Computed values

We ran DFT-HSE06 on a Fe_Rh center in Zr-Rh-Pt compound Zr5Rh2Pt [Fmmm, No. 69] (1 in every 8 substituted) and found that its ΔE_sub is 2.87 eV.
We ran WC on the Sc-Mg-Zn-Ga compound Sc4MgZnGa2 [P4/mmm, No. 123] and found that its electronic DOS in a window of about ±0.4 eV centered on the Fermi energy is 0.687 states/eV per atom.
When the (100) surface of CsPbI3 [Cmcm] (9.4 Å film) is calculated with DFT-r2SCAN, the calculated min. direct gap is 2.607 eV.
We ran DFT-r2SCAN on the hafnium tantalum niobium carbide Hf2Ta2NbC5 [I4/mmm, No. 139] and found that its lattice parameter a is 3.206 Å, its cell length c is 22.62 Å, its theoretical density is 12.45 g cm⁻³, its nearest-neighbor distance averaged over all atoms is 2.243 Å and its separation of the closest pair of atoms is 2.226 Å.